First-principles data

When MgBe<sub>2</sub>N<sub>2</sub>(10-11) (P-3m1)/MgF<sub>2</sub>(101) (P4<sub>2</sub>/mnm) is calculated with r²SCAN+rVV10 with HSE06 band edges, the valence offset (film less substrate) is 5.71 eV and the conduction offset (film less substrate) is 1.50 eV. When CaI<sub>2</sub>(0001) (P-3m1)/ScAlN<sub>2</sub>(100) (Pmc2<sub>1</sub>) [wurtzite (11-20)] is calculated with r²SCAN+rVV10 with HSE06 band edges, the valence offset (film less substrate) is -3.10 eV and the conduction offset (film less substrate) is -3.03 eV. When F-43m ZnTe(110) on I-42d CdSnP2(110), fit 2 is calculated with r²SCAN+rVV10 (remark: not checked against measurements), the valence offset (film less substrate) is 0.28 eV and the conduction offset (film less substrate) is 1.03 eV. We ran r²SCAN+rVV10 with HSE06 band edges on Pbam Bi2Al4O9(010) on F-43m ZnSe(110) and found that its valence offset (film less substrate) is -1.61 eV and its conduction offset (film less substrate) is -0.09 eV. When SiO<sub>2</sub>(101) (I-42d)/YOF(0001) (R-3m) is calculated with r²SCAN+rVV10 with HSE06 band edges, the valence offset (film less substrate) is -1.02 eV and the conduction offset (film less substrate) is 0.15 eV. When F-43m InAs(110) on Ia-3 Lu2O3(110) is calculated with r²SCAN+rVV10 with HSE06 band edges, the valence offset (film less substrate) is 2.57 eV and the conduction offset (film less substrate) is -2.86 eV. We ran r²SCAN+rVV10 with HSE06 band edges on Ca<sub>2</sub>Ge(011) (Pnma)/AlSb(110) (F-43m) and found that its valence offset (film less substrate) is 0.32 eV and its conduction offset (film less substrate) is -0.54 eV. We ran r²SCAN+rVV10 with HSE06 band edges on RbLuSe<sub>2</sub>(10-14) (R-3m)/GeO<sub>2</sub>(100) (P4<sub>2</sub>/mnm) and found that its valence offset (film less substrate) is 3.31 eV and its conduction offset (film less substrate) is 2.21 eV.